Computed values

Q: What does DFT-HSE06 give for Be_Ni in CaF2-type nickel disilicide (1 in 8)?
A: The substitution energy is 2.27 eV.

Task: estimate the PET-OMat-S+D3(BJ) (machine-learned potential) result for Re_Cd in chalcopyrite cadmium tin phosphide (1 in 10).
Answer: substitution energy 1.73 eV